Computed values

When In-site Mg adjacent to an In monovacancy (Mg(In)–V(In)) in bixbyite In2O3 (charge -1, spin 1/2, on the In site with 6 O at a mean 2.18 Å and the In site with 6 O at a mean 2.19 Å, about C1 symmetry, nucleus: In with 6 O at 2.14 to 2.42 Å, 3.28 Å from the atom with the most spin) is calculated with PBEsol on HSE06 geometries, the e²Qq/h of ¹¹⁵In is 191 MHz and the net unpaired spin inside the atomic Voronoi polyhedron is -0.001 electrons.

We ran DD-PBE0 on HSE06 geometries on Zn on the In site (Zn(In)) in monoclinic GaInO4Zn in No. 10 (Ga and Zn ordered in rows, charge +1, spin 1, on the In site with 6 O at a mean 2.19 Å, about Cs symmetry, nucleus: In with 6 O at 2.15 to 2.24 Å, 2.24 Å from the atom with the most spin, mean of 2 alike) and found that its e²Qq/h of ¹¹⁵In is 151 MHz and its net unpaired spin inside the atomic Voronoi polyhedron is -0.003 electrons.